DFT results

Within r2SCAN+rVV10, the (010) surface of HgCdTe2 (Pmn21) (ending in CdTe over CdTe, from the bulk band edges) is found to have an ionization potential (IP) of 5.31 eV.
A native boron interstitial in B10 O21 Pb6 (P-1) was studied in HSE06 hybrid DFT (remark: further charges may be stable), where its (+3/+1) thermodynamic transition level below the conduction band edge equals 1.70 eV and its (+1/0) thermodynamic transition level below the conduction band edge equals 1.08 eV.